{"formula": "Zr₂CoAl₈", "sg": "P4/mmm, tetragonal", "xc": "DFT (r2SCAN)", "average DOS within approximately ±0.4 eV of the Fermi level [states/eV per atom]": 0.342}
{"formula": "Pt4Ag6LiAu", "sg": "I4/mmm", "xc": "TM", "remark": "doubtful", "average DOS within approximately ±0.4 eV of the Fermi level [states/eV per atom]": 0.453}
{"formula": "GaAl5N5P", "sg": "P3m1", "case": "+3% biaxial strain in the (0001) plane, other dimensions held", "xc": "DFT (PBEsol)", "average DOS within approximately ±0.4 eV of the Fermi level [states/eV per atom]": 0.062, "E(ε) − E(0) [meV/atom]": 24.01, "average in-plane normal stress (+ tensile, − compressive) [GPa]": 10.10}
{"formula": "Ba2EuCaMg2", "sg": "I4/mmm", "xc": "DFT (r2SCAN)", "remark": "not the ground state", "average DOS within approximately ±0.4 eV of the Fermi level [states/eV per atom]": 1.499, "spin polarization around the Fermi energy [%]": 33.98, "highest spin moment of any atom [μ_B]": 7.138}
{"formula": "Pt₂AgGa", "sg": "Fmmm, orthorhombic", "xc": "hybrid DFT (HSE06)", "average DOS within approximately ±0.4 eV of the Fermi level [states/eV per atom]": 0.202, "highest Γ-point phonon frequency of the simulation cell [1/cm]": 207.6}
{"formula": "CuNiO2", "sg": "C2/m", "xc": "DFT-LDA", "average DOS within approximately ±0.4 eV of the Fermi level [states/eV per atom]": 0.547, "spin polarization around the Fermi energy [%]": 25.02, "highest spin moment of any atom [μ_B]": 0.836}
{"formula": "CoNiB", "sg": "Fmmm, orthorhombic", "xc": "AM05", "average DOS within approximately ±0.4 eV of the Fermi level [states/eV per atom]": 1.008, "spin polarization around the Fermi energy [%]": -20.09, "highest spin moment of any atom [μ_B]": 0.643}
{"formula": "TiSi", "sg": "Cmcm, orthorhombic", "xc": "hybrid DFT (HSE06)", "average DOS within approximately ±0.4 eV of the Fermi level [states/eV per atom]": 0.317}
{"formula": "Zr4Te4SSe3", "sg": "Cm", "xc": "DFT-LDA", "average DOS within approximately ±0.4 eV of the Fermi level [states/eV per atom]": 0.260}
{"formula": "Ga5AlN2Sb4", "sg": "P3m1", "xc": "MVS", "average DOS within approximately ±0.4 eV of the Fermi level [states/eV per atom]": 0.100}
{"formula": "CrMo₂Ir₆Zn₃", "sg": "Cmmm, orthorhombic", "xc": "DFT (PBEsol)", "average DOS within approximately ±0.4 eV of the Fermi level [states/eV per atom]": 0.586}
{"formula": "CaBe3", "sg": "P63/mmc", "xc": "DFT (r2SCAN)", "average DOS within approximately ±0.4 eV of the Fermi level [states/eV per atom]": 0.390}
{"formula": "MoPt₄", "sg": "I4/m, tetragonal", "xc": "DFT (r2SCAN)", "average DOS within approximately ±0.4 eV of the Fermi level [states/eV per atom]": 0.856, "highest Γ-point phonon frequency of the simulation cell [1/cm]": 202.5}
{"formula": "Ga₂Al₄N₅As", "sg": "Cm, monoclinic", "xc": "SOGGA11", "average DOS within approximately ±0.4 eV of the Fermi level [states/eV per atom]": 0.051}
{"formula": "MnFeZnAl3", "sg": "I4/mmm", "xc": "hybrid DFT (HSE06)", "remark": "doubtful: it relaxed to a cell whose proportions differ from the given one's by over 8%", "average DOS within approximately ±0.4 eV of the Fermi level [states/eV per atom]": 0.249, "spin polarization around the Fermi energy [%]": -19.43, "highest spin moment of any atom [μ_B]": 3.838}
{"formula": "Sr₃AlO", "sg": "Pm3̄m, cubic", "xc": "PBEsol+SOC", "average DOS within approximately ±0.4 eV of the Fermi level [states/eV per atom]": 0.705}